Simulation summary

Q: What does PBEsol give for SrLa2AlO (space group P2/m)?
A: The electronic density of states near the Fermi level (within about 0.4 eV) is 0.569 states/eV per atom.

Q: What does r2SCAN+SOC give for Va_N^0 (site 6 of 7) in Ga2Al6N7P (space group P3m1) (simulation box of 48 atoms)?
A: The electronic density of states near the Fermi level (within about 0.4 eV) is 0.102 states/eV per atom.

Task: estimate the HSE06 result for ordered HfSb0.5As0.25P0.25 (space group P-3m1) (remark: doubtful).
Answer: electronic density of states near the Fermi level (within about 0.4 eV) 0.199 states/eV per atom

Task: estimate the LDA result for Va_Ga^0 (site 3 of 3) in Ga3Al3NAs5 (space group Pm) (simulation box of 24 atoms).
Answer: electronic density of states near the Fermi level (within about 0.4 eV) 0.330 states/eV per atom

Q: What does OFR2 give for BaPd2PSb (space group I4/mmm)?
A: The electronic density of states near the Fermi level (within about 0.4 eV) is 0.440 states/eV per atom.

Q: What does r2SCAN-L give for a neutral N interstitial in MgZr2In (space group I4/mmm) (32-atom cell)?
A: The electronic density of states near the Fermi level (within about 0.4 eV) is 0.806 states/eV per atom.

Q: What does PBEsol give for RhPt2Ga2 (space group P-3m1)?
A: The electronic density of states near the Fermi level (within about 0.4 eV) is 0.246 states/eV per atom.

Q: What does r2SCAN+SOC give for Va_Zn^0 (site 2 of 3) in ZrPt6Zn5 (space group C2/m) (simulation box of 36 atoms)?
A: The electronic density of states near the Fermi level (within about 0.4 eV) is 0.256 states/eV per atom.

Task: estimate the r2SCAN+SOC result for a neutral Y vacancy (14-fold site) in Y6NiIn2 (space group P-62m) (27-atom cell).
Answer: electronic density of states near the Fermi level (within about 0.4 eV) 1.115 states/eV per atom

Q: What does LDA give for Sb substituting for Ge in FeGe2 (space group I4/mcm) (1 in 16)?
A: The electronic density of states near the Fermi level (within about 0.4 eV) is 0.568 states/eV per atom, the spin polarization near the Fermi level is -19.50 %, the net magnetic moment of the simulation cell (spin only) is 11.39 μB and the largest local magnetic moment (spin contribution) is 1.645 μB.

Q: What does HSE06 give for a neutral Ir vacancy (next to 6 La and 3 Sb) in LaIrSb (space group P31m) (27-atom cell)?
A: The electronic density of states near the Fermi level (within about 0.4 eV) is 0.359 states/eV per atom.

Q: What does HSE06 give for Ge_Pt^0 (5-fold site) in La2Pt3InGe4 (space group P-4m2) (simulation box of 30 atoms)?
A: The electronic density of states near the Fermi level (within about 0.4 eV) is 0.228 states/eV per atom.

Task: estimate the AM05 result for VRh6Ga (space group P4/mmm).
Answer: electronic density of states near the Fermi level (within about 0.4 eV) 0.932 states/eV per atom

Task: estimate the HSE06 result for Bi_Ge (3-fold site) in La3Co2Ge4 (space group C2/m) (substitution level 1/12).
Answer: electronic density of states near the Fermi level (within about 0.4 eV) 0.403 states/eV per atom

Task: estimate the LAK result for Sn_Hf^0 in SnHf2MoS8 (space group C2/m) (simulation box of 24 atoms).
Answer: electronic density of states near the Fermi level (within about 0.4 eV) 0.351 states/eV per atom

Q: What does HISS give for La2PtPd3Al4 (space group P-4m2)?
A: The electronic density of states near the Fermi level (within about 0.4 eV) is 0.584 states/eV per atom.

Task: estimate the SOGGA result for IrSn (space group P-3m1).
Answer: electronic density of states near the Fermi level (within about 0.4 eV) 0.442 states/eV per atom

Q: What does PBEsol+SOC give for Al_Hf in AlB2-type hafnium diboride (doped with 25% aluminum)?
A: The electronic density of states near the Fermi level (within about 0.4 eV) is 0.116 states/eV per atom.

Task: estimate the AM05 result for Pt_Pd (next to 3 Al and 8 Mg) in ordered Mg2PdGa0.5Al0.5 (space group P-6m2) (substitution level 1/8) (remark: doubtful).
Answer: electronic density of states near the Fermi level (within about 0.4 eV) 0.277 states/eV per atom

Q: What does HSE06 give for Co2SnGe (space group P21/c)?
A: The electronic density of states near the Fermi level (within about 0.4 eV) is 0.434 states/eV per atom.

Q: What does LDA give for Sr2Ca3Pd2 (space group P-1)?
A: The electronic density of states near the Fermi level (within about 0.4 eV) is 0.531 states/eV per atom.

Task: estimate the PBEsol result for Va_Sn^0 (next to 4 Ge) in ordered Sn0.25Ge0.75 (space group C2/m) (simulation box of 32 atoms) (remark: doubtful: it relaxed to a cell whose proportions differ from the given one's by over 8%).
Answer: electronic density of states near the Fermi level (within about 0.4 eV) 0.249 states/eV per atom

Task: estimate the PBEsol result for a neutral Ta vacancy (6-fold site) in Ta3Ge2 (space group P4/mbm) (30-atom cell).
Answer: electronic density of states near the Fermi level (within about 0.4 eV) 0.425 states/eV per atom

Task: estimate the r2SCAN result for Va_Mg^0 (site 1 of 2) in SrMg4La5 (space group P4/mmm) (simulation box of 40 atoms).
Answer: electronic density of states near the Fermi level (within about 0.4 eV) 1.179 states/eV per atom